Computed values

Compound, Symmetry, System, Functional, Remark, Result, measured
MnCaSe2, R-3m, -, DFT-PBEsol, not the ground state, lowest optical phonon at the zone centre (negative if imaginary) 109.8 cm⁻¹, -
orthorhombic AlGa2Sb2As, #44, -, DFT-PBEsol, -, lowest optical phonon at the zone centre (negative if imaginary) 53.04 cm⁻¹; mean lattice thermal conductivity at 300 K 22.70 W/(m K); mean lattice thermal conductivity at 300 K with a single isotope of each element 23.06 W/(m K), -
tetragonal CdAg2SiSe4, #121, "+1% uniaxial strain along [001], other dimensions held", DFT-PBEsol, -, lowest optical phonon at the zone centre (negative if imaginary) 28.93 cm⁻¹, -
AgGaTe2, I-42d, -, DFT-r2SCAN, -, lowest optical phonon at the zone centre (negative if imaginary) 30.34 cm⁻¹; mean lattice thermal conductivity at 300 K 1.973 W/(m K); lattice thermal conductivity across the c axis at 300 K 1.988 W/(m K); mean lattice thermal conductivity at 300 K with a single isotope of each element 1.984 W/(m K), "thermal conductivity = 1 W/(m K) (chalcopyrite, 300 K)"
Zn8SeTe7, P3m1, -, DFT-r2SCAN, -, lowest optical phonon at the zone centre (negative if imaginary) 21.35 cm⁻¹, -
orthorhombic NbTaRb2O6, #38, -, DFT-PBEsol, -, lowest optical phonon at the zone centre (negative if imaginary) -25.38 cm⁻¹; mean electronic relative permittivity 5.529; long-wavelength refractive index (mean over directions) 2.351, -
CoGa2, P4/mmm, -, MACE-MPA-0 (machine-learned potential), -, lowest optical phonon at the zone centre (negative if imaginary) 110.8 cm⁻¹, -
tetragonal Al3NiAg2, #123, -, SevenNet-0 (machine-learned potential), doubtful: it relaxed to a cell whose proportions differ from the given one's by over 8%, lowest optical phonon at the zone centre (negative if imaginary) 17.32 cm⁻¹, -
tetragonal WGe2, #139, +0.75% uniaxial strain along [100], DFT-PBEsol, -, lowest optical phonon at the zone centre (negative if imaginary) 168.6 cm⁻¹, -
tetragonal MgCsRbBrCl3, #107, +2% biaxial strain in the (001) plane, PBEsol+D3(BJ)+SOC, -, lowest optical phonon at the zone centre (negative if imaginary) 47.40 cm⁻¹, -
orthorhombic ordered Ga0.75Al0.25P, #25, -, DFT-r2SCAN, -, lowest optical phonon at the zone centre (negative if imaginary) 97.62 cm⁻¹; mean lattice thermal conductivity at 300 K 49.45 W/(m K); mean lattice thermal conductivity at 300 K with a single isotope of each element 50.86 W/(m K), -
monoclinic TiWZrN2, #9, -, MACE-MPA-0 (machine-learned potential), -, lowest optical phonon at the zone centre (negative if imaginary) 48.21 cm⁻¹, -
trigonal Co2ZrP2, #164, at 4.5 GPa, DFT-PBEsol, -, lowest optical phonon at the zone centre (negative if imaginary) 180.3 cm⁻¹, -
tetragonal NbTiLa2Ge2, #115, +1% biaxial strain in the (001) plane, DFT-PBEsol, -, lowest optical phonon at the zone centre (negative if imaginary) 73.71 cm⁻¹, -
monoclinic SnGeSi, #12, -, DFT-r2SCAN, -, lowest optical phonon at the zone centre (negative if imaginary) 60.75 cm⁻¹; mean lattice thermal conductivity at 300 K 27.55 W/(m K); mean lattice thermal conductivity at 300 K with a single isotope of each element 30.01 W/(m K), -
rhombohedral Zn3HgBeS5, #160, -, PET-OMat-S+D3(BJ) (machine-learned potential), -, lowest optical phonon at the zone centre (negative if imaginary) 23.88 cm⁻¹, -